Calculated properties

r2SCAN+rVV10 gives a 3-atom Pd cluster on monolayer 1T-PtSe2 (lowest form found, unreacted with the surface) (remark: this method missed its lab check; a much lower form may have been missed; rests on an intact structure that is metastable against reacting with the surface; the heaped form may be barely stable, or a saddle) an Eb = [n E_adatom/slab − E_cluster/slab − (n − 1) E_slab]/n of 0.25 eV, a binding energy of one atom to the rest of the adsorbed cluster, relative to an isolated adatom (positive if bound) of 0.52 eV and a binding energy per atom relative to free atoms (positive = bound) of 2.96 eV.